Compound & Space group & System & Method & Result \\
\hline
MoS6W2 & Cm & neutral point defect V(S) (site 5 of 6), supercell of 27 atoms & PBE+D3(BJ) & theoretical largest eigenvalue gap in the neighborhood of the Fermi level 0.359 eV; theoretical electronic gap between occupied and empty levels 0.315 eV \\
Hf3N8Zr3 & Imm2 & - & GGA-PBEsol & theoretical largest eigenvalue gap in the neighborhood of the Fermi level 0.665 eV; theoretical electronic gap between occupied and empty levels 0.665 eV \\
O8Ti3Zr & Pm & neutral point defect Ti(i), supercell of 24 atoms & r2SCANh & theoretical largest eigenvalue gap in the neighborhood of the Fermi level 2.888 eV; theoretical electronic gap between occupied and empty levels 0.960 eV; cell spin magnetic moment 2 Bohr magnetons; largest local spin magnetic moment μ_spin 0.660 Bohr magnetons \\
F3Rh & R-3c & point defect O(F), 16.7% O doping & HSE06@PBE & theoretical largest eigenvalue gap in the neighborhood of the Fermi level 1.678 eV; theoretical electronic gap between occupied and empty levels 1.678 eV; cell spin magnetic moment 1 Bohr magnetons; largest local spin magnetic moment μ_spin 0.267 Bohr magnetons \\